- ZrSnO4 (I-4m2), +2.4% equibiaxial strain in (001): TM calculated minimum direct energy gap 3.437 eV
- ordered Mg0.75Hg0.25S0.5Se0.25Te0.25 (Cm): DFT (r2SCAN) mean nearest-neighbour (NN) distance of mercury for a coordination number of 4 2.640 Å, mean nearest-neighbour (NN) distance of magnesium for a coordination number of 4 2.584 Å
- ordered V3W0.5Mo0.5 (Amm2): vdW-DF2 mean density of states in a window of roughly ±0.2 eV centred on EF 1.388 states/eV per atom
- NS2O (P-1), at 2 GPa: DD-r2SCANH calculated energy gap 3.44 eV
- B3N2P (Imm2), +1.2% biaxial strain in the (100) plane: DFT (r2SCAN) calculated minimum direct energy gap 0.943 eV
- ordered Cd0.25Zn0.75Se0.5Te0.5 (Cm): PET-OMAD-S (machine-learned potential) cell volume per atom 26.6 Å³ per atom
- Lu2SnSe (R-3m): DFT-LDA mean density of states in a window of roughly ±0.2 eV centred on EF 0.422 states/eV per atom, average band velocity magnitude at EF 4.236 10⁵ m/s
- HgCN2 (P21/c), +3% biaxial strain in the (010) plane, other dimensions held: r2SCAN+rVV10 (remark: without LO-TO splitting) highest-frequency Γ mode without LO–TO splitting 2107 cm⁻¹